Calculated properties

DFT-r2SCAN predicts that the (112) face of tetragonal scandium zirconium antimonide (ScZr<sub>2</sub>Sb) in P4<sub>2</sub>/mmc has a surface energy per unit area of 1.2 J/m2. r²SCAN+rVV10 gives a (001)-oriented monoclinic Cu<sub>2</sub>ZnSnTeSe<sub>3</sub> surface in Cm a surface energy per unit area of 0.5 J/m2. r²SCAN+rVV10 predicts that the (111) face of cubic lithium copper antimonide (Li<sub>2</sub>CuSb) in F-43m has a surface energy per unit area of 0.7 J/m2. r²SCAN+rVV10 predicts that the (100) surface of KTl3Se2 in C2/m has a surface energy per unit area of 0.3 J/m2. r²SCAN+rVV10 predicts that a (132)-oriented tetragonal ordered InAs<sub>0.2</sub>P<sub>0.8</sub> surface in I-4 has a surface energy per unit area of 0.8 J/m2. r²SCAN+rVV10 gives a (10-14)-oriented rhombohedral MgZnTeSe surface in R3m a surface energy per unit area of 0.7 J/m2. DFT-r2SCAN gives a (010)-oriented triclinic K<sub>8</sub>Ag<sub>8</sub>Bi<sub>7</sub>ScCl<sub>40</sub> surface in P-1 a surface energy per unit area of 0.2 J/m2. DFT-r2SCAN predicts that the (40-1) surface of Pd8Ge2As in C2/m has a surface energy per unit area of 1.3 J/m2.